r2SCAN meta-GGA run on N2 V1 Zr1 (P4/mmm) finished: optical constant n at 589 nm = 2.020, optical constant n at 193 nm = 2.495, imaginary refractive index (193 nm) = 1.464
r2SCAN meta-GGA run on Ti3Fe2Cu (P4/mmm) (remark: doubtful: two programs disagree under PBEsol) finished: optical constant n at 589 nm = 4.141, imaginary refractive index (193 nm) = 2.309